Computed values

- MoGaO4 (molybdenum gallium oxide) (I41md, No. 109), (110) surface, film thickness 9.2 Å: HSE06 (remark: doubtful: it includes the strain energy of another functional's geometry) specific surface energy 1.02 J/m²
- intermetallic NiAl4 (I4/mmm, No. 139), (110) surface, film thickness 7.8 Å: EAM (force field) specific surface energy 1.24 J/m²
- Na2AgCl3 (sodium silver chloride) (Immm, No. 71), (001) surface, film thickness 11.7 Å: PBEsol specific surface energy 0.31 J/m²
- intermetallic Zr2Co2Sn (P4/mbm, No. 127), (100) surface, film thickness 10.6 Å: r2SCAN+rVV10 specific surface energy 2.12 J/m²
- Hf4CN (I41md), (100) surface, 3.8 Å film: HSE06 (remark: doubtful: it includes the strain energy of another functional's geometry) specific surface energy 2.42 J/m²
- La3AuS6 (lanthanum gold sulfide) (P-1, No. 2), (110) surface, film thickness 3.6 Å: PBEsol+D3 (remark: doubtful: it includes the strain energy of another functional's geometry) specific surface energy 0.75 J/m²
- Nb2Mo (I4/mmm), (001) surface, 19.4 Å film: PBEsol specific surface energy 2.84 J/m²
- YBiV2O8 (yttrium bismuth vanadium oxide) (I-4m2, No. 119), (100) surface, film thickness 10.8 Å: LDA+U (remark: doubtful: it includes the strain energy of another functional's geometry) specific surface energy 0.63 J/m²
- CuAuO2 (copper gold oxide) (P63/mmc, No. 194), (10-10) surface, film thickness 10.3 Å: PBEsol specific surface energy 0.38 J/m²
- Mo2O3 (molybdenum oxide) (R-3c, No. 167), (10-11) surface, film thickness 9.7 Å: PBEsol specific surface energy 2.38 J/m²
- intermetallic Sc6Au5Ga (Cmmm, No. 65), (010) surface, film thickness 21.4 Å: vdW-DF3-opt1 (remark: doubtful: it includes the strain energy of another functional's geometry) specific surface energy 1.33 J/m²
- KCaBrI2 (P21/m), (010) surface, 4.6 Å film: r2SCAN specific surface energy 0.15 J/m²
- intermetallic MgLa2Al (Fm-3m, No. 225), (110) surface, film thickness 13.5 Å: HSE12s (remark: doubtful: it includes the strain energy of another functional's geometry) specific surface energy 0.92 J/m²
- KNa2P (potassium sodium phosphide) (Fm-3m, No. 225), (110) surface, film thickness 5.1 Å: r2SCAN specific surface energy 0.33 J/m²
- C2PSbTi4 (P-6m2, No. 187), (11-20) surface, film thickness 4.8 Å: HSE06 (remark: doubtful: it includes the strain energy of another functional's geometry) specific surface energy 2.13 J/m²
- intermetallic MgAgCu2 (I-4m2, No. 119), (100) surface, film thickness 3.8 Å: r2SCAN specific surface energy 1.12 J/m²